First-principles data

When Li₂TlAsSe₃S (Cm) is calculated with SCAN0, the energy of mixing from Li2TlAsS4 and Li2TlAsSe4 in the I-42m structure is 1.833 meV/atom.
When Li₂TlAsSe₂S₂ (Fmm2) is calculated with SCAN0, the energy of mixing from Li2TlAsS4 and Li2TlAsSe4 in the I-42m structure is 3.610 meV/atom.